First-principles data

At the r²SCAN+D4 level, AsTe2 (C2/m) shows a vacuum level difference across the freestanding monolayer of 0.00 eV.
According to vdW-DF-cx, zirconium triselenide (ZrSe$_3$) (P2$_1$/m, no. 11) has a vacuum level difference across the freestanding monolayer of 0.00 eV.
According to r²SCAN+rVV10, InGeTe$_3$ (P$\bar{3}$1m, no. 162) has a vacuum level difference across the freestanding monolayer of 0.00 eV.
According to r²SCAN+D4, tungsten sulfide selenide (WSeS) (P$\bar{3}$m1, no. 164) has a vacuum level difference across the freestanding monolayer of 0.72 eV.
At the vdW-DF-cx level, BiSbTe$_3$ (R3m, no. 160) shows a vacuum level difference across the freestanding monolayer of 0.05 eV.